Simulation summary

| Formula | Space group | Case | Theory | Remark | Result |
|---|---|---|---|---|---|
| baddeleyite-type HfO2 | - | (In(Hf)–Ca(Hf)) defect complex | PBE0 | - | binding energy of the complex (isolated defects minus complex) for Ca(Hf)^{2-} + In(Hf)^{-} -> (Ca(Hf)–In(Hf))^{3-} -0.33 eV |
| alpha-quartz SiO2 | P3221, No. 154 | (V(O)–C(Si)) defect complex | HSE06 hybrid DFT | some electrons of C_Si–v_O(-3) may be the host's own; C_Si–v_O(-3) may not be converged; some electrons of C_Si(-2) may be the host's own; the host may rearrange around C_Si(-2) | binding energy of the complex (isolated defects minus complex) for C(Si)^{2-} + V(O)^{-} -> (C(Si)–V(O))^{3-} 1.63 eV |
| m-ZrO2 | - | (Y(Zr)–F(O)) defect complex | HSE06 hybrid DFT | - | binding energy of the complex (isolated defects minus complex) for F(O)^{+} + Y(Zr)^{0} -> (F(O)–Y(Zr))^{+} 0.23 eV; binding energy of the complex (isolated defects minus complex) for F(O)^{+} + Y(Zr)^{-} -> (F(O)–Y(Zr))^{0} 0.44 eV; binding energy of the complex (isolated defects minus complex) for F(O)^{0} + Y(Zr)^{-} -> (F(O)–Y(Zr))^{-} 0.33 eV |
| hexagonal BN | - | (C(N)–B(N)) defect complex | PBE0 | B_N(+1) may not be converged | binding energy of the complex (isolated defects minus complex) for B(N)^{+} + C(N)^{0} -> (B(N)–C(N))^{+} 2.01 eV |
| bixbyite In2O3 | Ia-3, No. 206 | (Ti(In)–Si(In)) defect complex | r2SCAN meta-GGA | - | binding energy of the complex (isolated defects minus complex) for Si(In)^{+} + Ti(In)^{+} -> (Si(In)–Ti(In))^{2+} 0.05 eV |
| HfZrO4 | Pc, No. 7 | (Mg(Hf)–La(Zr)) defect complex, ordered alloy phase | HSE06 hybrid DFT | the host may rearrange around La_Zr–Mg_Hf(+1); the host may rearrange around Mg_Hf(+1); a lower state of Mg_Hf(+1) may be missing | binding energy of the complex (isolated defects minus complex) for La(Zr)^{0} + Mg(Hf)^{+} -> (La(Zr)–Mg(Hf))^{+} 1.25 eV |
| InGaZnO4 | P2/m, No. 10 | (H(i)–V(In)) defect complex, ordered alloy phase | HSE06 hybrid DFT | v_In–H_i(+2) can rearrange into a lower defect; the host may rearrange around v_In–H_i(+2); the host may rearrange around v_In(0) | binding energy of the complex (isolated defects minus complex) for p-type limit, EF = Ev 1.79 eV |
| diamond cubic Si | - | (C(i)–Bi(Si)) defect complex | HSE06 hybrid DFT | the host may rearrange around Bi_Si–C_i(0) | binding energy of the complex (isolated defects minus complex) for Bi(Si)^{+} + C(i)^{-} -> (Bi(Si)–C(i))^{0} 0.82 eV |
| 2H-MoS2 | - | (V(S)–Ti(Mo)) defect complex | r2SCAN meta-GGA | - | binding energy of the complex (isolated defects minus complex) for Ti(Mo)^{0} + V(S)^{0} -> (Ti(Mo)–V(S))^{0} 0.18 eV; binding energy of the complex (isolated defects minus complex) for Ti(Mo)^{-} + V(S)^{0} -> (Ti(Mo)–V(S))^{-} 0.23 eV; binding energy of the complex (isolated defects minus complex) for Ti(Mo)^{2-} + V(S)^{0} -> (Ti(Mo)–V(S))^{2-} 0.21 eV |
| sinoite (Si2N2O) | - | (F(O)–B(Si)) defect complex | PBE0 | B_Si–F_O(-2) is lower with its parts further apart; the host may rearrange around B_Si–F_O(-2) | binding energy of the complex (isolated defects minus complex) for B(Si)^{-} + F(O)^{-} -> (B(Si)–F(O))^{2-} -1.47 eV |
| 4H-SiC | - | (N(C)–C(Si)) defect complex | HSE06 hybrid DFT | - | binding energy of the complex (isolated defects minus complex) for C(Si)^{0} + N(C)^{+} -> (C(Si)–N(C))^{+} 0.06 eV; binding energy of the complex (isolated defects minus complex) for C(Si)^{0} + N(C)^{+} + e⁻ -> (C(Si)–N(C))^{0} 1.43 eV; binding energy of the complex (isolated defects minus complex) for C(Si)^{0} + N(C)^{+} + 2 e⁻ -> (C(Si)–N(C))^{-} 1.73 eV |
| zinc-blende GaP | F-43m | Si on Ga's site next to a vacancy of P | HSE06 hybrid DFT | Si_Ga–v_P can rearrange into a lower defect; v_P can rearrange into a lower defect | binding energy of the complex (isolated defects minus complex) for p-type limit, EF = Ev -0.60 eV; binding energy of the complex (isolated defects minus complex) for EF = Ev + Eg/2 0.31 eV; binding energy of the complex (isolated defects minus complex) for neutral pair from neutral constituents 1.62 eV |
| zinc-blende SiGe | - | (H(i)–H(i)) defect complex, ordered alloy phase | HSE06 hybrid DFT | - | binding energy of the complex (isolated defects minus complex) for p-type limit, EF = Ev 0.91 eV; binding energy of the complex (isolated defects minus complex) for EF = Ev + Eg/2 1.79 eV; binding energy of the complex (isolated defects minus complex) for n-type limit, EF = Ec 0.69 eV; binding energy of the complex (isolated defects minus complex) for neutral pair from neutral constituents 2.51 eV |
| HfSiO4 | I41/amd | F on O's site next to a vacancy of O | HSE06 hybrid DFT | the host may rearrange around F_O(-1) | binding energy of the complex (isolated defects minus complex) for F(O)^{-} + V(O)^{0} -> (F(O)–V(O))^{-} 0.19 eV; binding energy of the complex (isolated defects minus complex) for F(O)^{-} + V(O)^{-} -> (F(O)–V(O))^{2-} 0.37 eV; binding energy of the complex (isolated defects minus complex) for F(O)^{-} + V(O)^{2-} -> (F(O)–V(O))^{3-} -0.07 eV |
| MgO | Fm-3m | Li on Mg's site next to Sc on Mg's site | r2SCAN meta-GGA | - | binding energy of the complex (isolated defects minus complex) for Li(Mg)^{-} + Sc(Mg)^{+} -> (Li(Mg)–Sc(Mg))^{0} 0.54 eV |
| zircon (ZrSiO4) | - | (H(i)–H(i)) defect complex | r2SCAN meta-GGA | - | binding energy of the complex (isolated defects minus complex) for H(i)^{+} + H(i)^{+} -> (H(i)–H(i))^{2+} -0.22 eV; binding energy of the complex (isolated defects minus complex) for H(i)^{-} + H(i)^{+} -> (H(i)–H(i))^{0} 1.61 eV; binding energy of the complex (isolated defects minus complex) for H(i)^{-} + H(i)^{-} -> (H(i)–H(i))^{2-} -0.23 eV |